Computed values

At the ωB97M-V/SMD//B3LYP-D4 level, the transition state in the aqueous cleavage of the Hf-O bond of Hf(OH)3-OY(OH)2(H2O) (a cluster model of doped or mixed HfO2) by acid hydrolysis with H3O⁺ (3 further explicit waters, etchant at 1 mol/L, hydrolysis; at this point: Hf-O breaks and H transfer) shows a Wiberg bond index of the Hf–O bond to the leaving group of 0.08, an intrinsic atomic orbital (IAO) charge on the Hf center of 1.79 e and a leaving O atom charge (IAO) of -0.84 e.
According to HSE06 (partly with r²SCAN force constants) + T-matrix and Boltzmann transport, Sb_In in wurtzite InN (P6_3mc, no. 186) (charge +2, no free-carrier scattering, 1e20 defects/cm³, averaged over directions) (remark: the same calculation in r2SCAN missed its lab check on dopants that give free carriers; the defect's scattering is probably a little low) has a suppression of the phonon thermal conductivity at 300 K of 35 % and an additional thermal resistivity at 300 K of 4.0 m K/kW.
According to PBEsol, randomly placed O atoms on N sites in TiN (Fm-3m, no. 225) (12.0 per 100 lattice sites, or 24% of the N sites) has a shortest O–O distance of 2.88 Å, a closest O···N contact of 2.91 Å, a closest O···Ti contact of 2.08 Å, a shortest N–N distance of 2.94 Å, a closest N···Ti contact of 1.98 Å and a shortest Ti–Ti distance of 2.75 Å.
At the rev-vdW-DF2 on r²SCAN+rVV10 geometries level, one H2O molecule in amorphous SiO2 with one OH group to six Si (modelled as Si36O75H6) (at one cell's lowest site, centred 1.99 Å from the nearest atom of the undisturbed glass, closest contact O to H 1.74 Å) (remark: not checked against measurements; the glass is a bond-switching model) shows a solution energy (relative to the free gas, negative if bound) of -0.64 eV.
At the LAK + Landauer transport level, the fcc Rh(111) / 7 atomic planes of Ta-terminated rock-salt TaN(111) / fcc Cu(111) junction (listed from the bottom up, matched at 12:9:13 surface cells, strained by up to 1.2%, each crystal's close-packed rows turned from the last one's by 30° then 14°) (remark: the same calculation in r2SCAN missed its lab check on sharp joins of pure metals; an idealized interface; a layer is distorted or partly rebuilt; a lower structure may exist) shows a specific resistance of 2.55 fΩ m², a mean electron reflection probability for incidence from the lower Rh of 86.3 %, a mean electron reflectance for downward incidence from the upper Cu of 72.2 % and a conductance per area from the Landauer formula of 0.3103 ×10¹⁵ S/m².
At the r²SCAN level, a Zn atom (bonded to 4 O; 3.00 Å from the defect) at an O vacancy (charge +2; the missing O was bonded to 1 In and 3 Zn; nearest metals Zn at 2.3 Å, Zn at 2.3 Å, Zn at 2.5 Å, In at 2.5 Å and Zn at 3.0 Å) in amorphous InZnO_x (In/Zn = 1/1) (remark: such values missed their lab check; a learned potential made the glass) shows a ⁶⁷Zn quadrupolar coupling constant C_Q of 20.5 MHz and a quadrupolar asymmetry parameter ηQ of 0.56.
According to HSE06, Li on Zr's site in monoclinic ZrO2 (P21/c) (net spin 0 μB at charge -1 and 1 μB at charge -2) (remark: one charge is never the lowest (negative U)) has an ε(2-/1-) − Ev of 2.13 eV and an Ec − ε(2-/1-) of 3.16 eV.
At the r²SCAN+rVV10//rev-vdW-DF2 level, a layer of Cl(ads) on Si-terminated C49-TiSi2(021) (axis convention a < c < b) (1.36 nm² cell) (remark: not checked against measurements) shows an E_f per adsorbate at 0.7 nm⁻² (average, referenced to Cl2(g)) of -2.55 eV, an E_f per adsorbate at 3.7 nm⁻² (average, referenced to Cl2(g)) of -2.50 eV, an E_f per adsorbate at 5.2 nm⁻² (average, referenced to Cl2(g)) of -2.42 eV and an E_f per adsorbate at 7.4 nm⁻² (average, referenced to Cl2(g)) of -2.30 eV.
At the BEEF-vdW on rev-vdW-DF2 geometries level, an ordered monolayer of the carboxylic acid C7H6O2 (R-COOH → RCOO* + H*, R = phenyl, H* on a surface anion) on pristine (101) face of TiO2 in the anatase structure (5.17 molecules per nm², 2 per cell) (remark: not checked against measurements; protons moved, so the layer isn't quite the equation's product) shows an average reaction energy per adsorbate (uncoated surface and gas as reference, negative = favourable) of -0.80 eV.
At the ωB97M-V//ωB97X-D3(BJ) level, H atom loss from gas-phase AlH2(PH3)⁻ to give AlH(PH3)⁻ (remark: not checked against measurements) shows a ΔE_diss(0 K) of 2.98 eV.
At the r²SCAN level, wz-GaN:Zn,Sn with 16.7% Zn and 16.7% Sn as percentages of all cation sites (stress-free, one quasi-random Ga32Zn8Sn8N48 cell) (remark: not checked against measurements) shows a piezoelectrically stiffened longitudinal sound velocity along the c axis of 7.42 km/s.
According to r²SCAN, an H atom (of a hydroxyl; nearest O at 0.970 and 2.29 Å; its O has Zn at 2.00 Å (which has 4 O), Zn at 2.06 Å (4 O), Zn at 2.08 Å (4 O)) at interstitial H (charge -1; as a hydroxyl; nearest metals Zn at 2.4 Å, Ga at 2.5 Å, Zn at 2.5 Å, Zn at 2.5 Å and Ga at 3.0 Å) in amorphous GaZnO_x (Ga/Zn = 1/2) (remark: such values missed their lab check, which had only other elements; a learned potential made the glass; metals trap two of the electrons, and in HSE06 such forms are almost never as stable as charge +1) has a quadrupolar coupling C_Q(²H) of 0.287 MHz and a quadrupolar asymmetry parameter ηQ of 0.04.
According to PBEsol on r²SCAN+rVV10 geometries, perovskite SrTiO3 with 7 Zr for Ti in 8 formula units (one quasi-random cell, stress-free, space group P-1, pseudocubic axes a ≤ b ≤ c) (remark: this method missed its lab check) has a high-frequency dielectric constant along a of 4.82, an electronic dielectric constant ε∞ along b of 4.84 and a high-frequency dielectric constant along c of 4.86.
At the r²SCAN level, Ag migration by the vacancy mechanism in Ti5Si3 (P63/mcm) (on Ti's site, paired with a vacancy of Ti) (remark: this method missed its lab check) shows a Q at fixed vacancy concentration of 2.57 eV.
According to r²SCAN+rVV10, the reaction O-H* + Ru(tmm)(CO)3 → O-Ru(CO)3(tmm·H)* (Ru(tmm)(CO)3 = tricarbonyl(trimethylenemethane)ruthenium) at a full inhibitor layer of 2,2,6,6-tetramethyl-3,5-heptanedione (enol) (bound by Hthd + OH* → C11H19O2* + H2O; 1.4 per nm²) on amorphous SiO2 surface with an OH density of 4.1 nm⁻² (1.45 nm² cell) (remark: not checked against measurements; an unconfirmed saddle; one patch of a glass that a learned potential made; the reference layer relaxed to a lower form; the slab has a lower form) has an ETS relative to the separated reactants of 1.53 eV, an activation barrier from the adsorbed state of 2.08 eV and a change in transition-state energy on inhibition, inhibited minus uninhibited, most favourable site on each surface of 1.36 eV.
At the HSE06 level, the Va_O–Va_O complex in wurtzite ZnO (P6_3mc, no. 186) (charge +1, spin 1/2, about C1 symmetry, nucleus: O with 4 Zn at 1.93 to 2.01 Å, 3.22 Å from the atom with the most spin) (remark: this charge is never the stable one) shows a net p-electron spin within the atom's projector augmented-wave sphere of 0.020 electrons.